First-principles data

The N-N pair (interstitial N) in Co [Fm-3m] (108-site supercell, 4.31 Å apart, sharing no host neighbours, each N beside 6 Co) was studied in r²SCAN, where its change in the relaxation volume on pairing equals -0.2 Å³, its largest displacement of a host atom equals 0.12 Å, its Bader charge of N equals -1.21 e and its shortest N-Co distance equals 1.87 Å.
The Cu_Ru-C_i pair in cubic RuAl [Pm$\bar{3}$m, #221] (CsCl prototype, 108-site supercell, pair distance 4.70 Å, 1 common host neighbour, C coordinated by 2 Al and 4 Ru) was studied in r²SCAN, where its change in the relaxation volume on pairing equals 0.0 Å³, its largest displacement of a host atom equals 0.43 Å, its Bader charge of Cu equals -0.72 e, its shortest Cu-Al distance equals 2.63 Å, its displacement of Cu off the lattice site equals 0.02 Å and its Bader charge of C equals -1.52 e.
Within r²SCAN, the interstitial-interstitial B–O complex in hexagonal Ru [P6$_{3}$/mmc, #194] (96-site supercell, B–O distance 2.44 Å, 2 shared host neighbors, B coordinated by 6 Ru and O by 4 Ru) is found to have a change in the relaxation volume on pairing of -0.3 Å³, a largest displacement of a host atom of 0.40 Å, a Bader charge of B of -0.02 e, a shortest B-Ru distance of 2.00 Å, a Bader charge of O of -0.95 e and a shortest O-Ru distance of 1.86 Å.
Within r²SCAN, a pair of substitutional chlorine atoms on the Mo sublattice of cubic Mo [Im$\bar{3}$m, #229] (108-site supercell, r = 4.46 Å, lattice-site spacing 4.46 Å, no neighbours of the host in common) is found to have a change in the relaxation volume on pairing of 0.6 Å³, a largest displacement of a host atom of 0.09 Å, a Bader charge of Cl of -0.79 e, a shortest Cl-Mo distance (the lower of its 2 distinct values) of 2.46 Å, a shortest Cl-Mo distance (the higher of its 2 distinct values) of 2.47 Å and a displacement of Cl off the lattice site (the lower of its 2 distinct values) of 0.47 Å.